| crystal | symmetry | functional | CIELAB lightness L* | redness (a*) | CIE 1976 b* coordinate | CIELAB chroma |
|---|---|---|---|---|---|---|
| cubic CoCuInSc | F$\bar{4}$3m | r2SCAN meta-GGA | 72 | 5 | 1 | 5 |
| cubic DyTl$_{3}$ | Pm$\bar{3}$m | r2SCAN meta-GGA | 88 | 0.00 | 6 | 6 |
| orthorhombic NSc$_{3}$Zn | Imma | r2SCAN meta-GGA | 74 | -2 | 1 | 2 |
| monoclinic GaSe$_{5}$Y$_{5}$ | C2/m | r2SCAN+rVV10 | 56 | 1 | -4 | 4 |
| tetragonal Ge$_{3}$NbTa$_{4}$ | I4/mcm | r2SCAN meta-GGA | 78 | 2 | 1 | 2 |
| orthorhombic Ge$_{2}$Rh$_{3}$Y | Imma | r2SCAN meta-GGA | 78 | 2 | 11 | 11 |
| tetragonal Au$_{4}$Ba$_{2}$BiGa$_{3}$ | P$\bar{4}$m2 | r2SCAN meta-GGA | 83 | 0.00 | 3 | 3 |
| orthorhombic MnV$_{2}$ | Cmcm | r2SCAN meta-GGA | 80 | 1 | 2 | 2 |
| tetragonal BiIrMg$_{2}$ | P4/mmm | r2SCAN meta-GGA | 83 | 2 | 2 | 3 |
| La2Cu3Ga4Ge | P-4m2 | r2SCAN meta-GGA | 79 | 2 | 2 | 3 |
| tetragonal As$_{2}$BaSn | I4/mcm | r2SCAN+rVV10 | 70 | 2 | -1 | 2 |
| HfZr2NbN4 | P2/m | r2SCAN meta-GGA | 94 | -2 | 8 | 8 |